Calculated properties

Task: estimate the ωB97M-V with measured sublimation enthalpies result for the reaction Ru(cod)(CO)3(g) + 19 H2O(g) → Ru(s) + 11 CO2(g) + 25 H2(g) (cod: 1,5-cyclooctadiene) (remark: this method missed its lab check).
Answer: ΔH_298K for the reaction 6.76 eV